DFT results

Compound; Symmetry; Method; Largest principal value of ωp [eV]; Ratio of the highest to the intermediate plasma energy ħω_p
YAg2Hg; Pmmn; r2SCAN+rVV10; 4.88; 1.2
Ba3SnN; Pnma; r2SCAN+rVV10; 3.60; 8.1